When interstitial C in 4H-SiC (P63mc) (4H polytype, charge +1, spin 1/2, about C1 symmetry, nucleus: Si with 4 C at 1.83 to 1.87 Å, 1.83 Å from the atom with the most spin) is calculated with hybrid DFT (HSE06), the net spin on the atom (in its Voronoi cell) is 0.018 electrons, the net s spin on the atom (in its PAW sphere) is 0.002 electrons, the net p spin on the atom (in its PAW sphere) is 0.002 electrons and the net d spin on the atom (in its PAW sphere) is 0.009 electrons.
We ran hybrid DFT (HSE06) on Al on Si's site next to interstitial Cr in diamond cubic Si (Fd-3m) (charge +1, spin 2, about Cs symmetry, nucleus: Si with 4 Si at 2.33 to 2.41 Å and 1 Cr at 2.55 Å, 2.55 Å from the atom with the most spin) and found that its net spin on the atom (in its Voronoi cell) is 0.047 electrons, its net s spin on the atom (in its PAW sphere) is -0.004 electrons, its net p spin on the atom (in its PAW sphere) is 0.003 electrons and its net d spin on the atom (in its PAW sphere) is 0.008 electrons.
We ran PBEsol on HSE06 geometries on interstitial Si in zinc-blende SiGe (F-43m) (an ordered alloy, charge +1, spin 1/2, about C1 symmetry, nucleus: Si with 4 Si at 2.34 to 2.41 Å and 1 Ge at 2.74 Å, part of the defect, 2.41 Å from the atom with the most spin) (remark: this charge is never the stable one; sensitive to the k-mesh) and found that its net spin on the atom (in its Voronoi cell) is 0.012 electrons.
When nitrogen substituting for oxygen in hexagonal La2O3 (P-3m1) (charge 0, spin 1/2, on the O site with 6 La at a mean 2.73 Å, about D3d symmetry, nucleus: La with 7 O at 2.36 to 2.74 Å, 4.78 Å from the atom with the most spin, mean of 6 alike) is calculated with r2SCAN on HSE06 geometries, the net spin on the atom (in its Voronoi cell) is 0.000 electrons.
We ran DD-PBE0 on HSE06 geometries on boron substituting for silicon complexed with aluminum substituting for silicon in α-quartz SiO2 (P3221) (charge -1, spin 1/2, about C1 symmetry, nucleus: Si with 4 O at 1.60 to 1.62 Å, 3.61 Å from the atom with the most spin) (remark: HSE06, which gave the structure, may spread the hole too far) and found that its net spin on the atom (in its Voronoi cell) is 0.001 electrons.
When Mn on Si's site in beta-Si3N4 (P63/m) (charge 0, spin 3/2, about Cs symmetry, nucleus: Si with 4 N at 1.72 to 1.74 Å, 3.07 Å from the atom with the most spin) is calculated with PBEsol on HSE06 geometries, the net spin on the atom (in its Voronoi cell) is 0.013 electrons.
We ran PBEsol on HSE06 geometries on iron substituting for hafnium in monoclinic HfO2 (charge 0, spin 2, about C1 symmetry, nucleus: Hf with 7 O at 2.04 to 2.23 Å, 3.13 Å from the atom with the most spin) (remark: the ground state is unsure) and found that its net spin on the atom (in its Voronoi cell) is 0.004 electrons.
We ran hybrid DFT (HSE06) on an interstitial hydrogen atom complexed with an interstitial hydrogen atom in MgO (Fm-3m) (charge -1, spin 1/2, about D2h symmetry, nucleus: Mg with 2 H at 1.76 Å and 4 O at 2.03 to 2.14 Å, 1.76 Å from the atom with the most spin, mean of 2 alike) (remark: this charge is never the stable one) and found that its net spin on the atom (in its Voronoi cell) is 0.006 electrons, its net s spin on the atom (in its PAW sphere) is -0.003 electrons, its net p spin on the atom (in its PAW sphere) is 0.001 electrons and its net d spin on the atom (in its PAW sphere) is 0.006 electrons.
When the gallium vacancy complexed with tin substituting for gallium in InGaZnO4 (P2/m) (Ga and Zn ordered in rows, charge -1, spin 1/2, about C1 symmetry, nucleus: O with 2 Ga at 1.88 to 2.21 Å and 2 Zn at 1.98 to 1.99 Å, 2.55 Å from the atom with the most spin) is calculated with r2SCAN on HSE06 geometries (remark: this charge is never the stable one), the net spin on the atom (in its Voronoi cell) is 0.085 electrons.
When iron substituting for silicon in sinoite (Si2N2O) (charge -1, spin 5/2, about C1 symmetry, nucleus: Si with 1 O at 1.58 Å and 3 N at 1.73 to 1.74 Å, 3.18 Å from the atom with the most spin) is calculated with PBEsol on HSE06 geometries, the net spin on the atom (in its Voronoi cell) is 0.020 electrons.
We ran DD-PBE0 on HSE06 geometries on substitutional copper in cubic diamond (C) (charge 0, spin 3/2, about Td symmetry, nucleus: Cu with 4 C at 1.79 Å, part of the defect and with the most spin) and found that its net spin on the atom (in its Voronoi cell) is 0.715 electrons.
When Mn on In's site in bixbyite In2O3 (Ia-3) (charge 0, spin 2, on the In site with 6 O at a mean 2.19 Å, about C2 symmetry, nucleus: Mn with 6 O at 1.93 to 2.30 Å, part of the defect and with the most spin) is calculated with hybrid DFT (HSE06), the net spin on the atom (in its Voronoi cell) is 3.883 electrons, the net s spin on the atom (in its PAW sphere) is 0.031 electrons, the net p spin on the atom (in its PAW sphere) is 0.029 electrons and the net d spin on the atom (in its PAW sphere) is 3.779 electrons.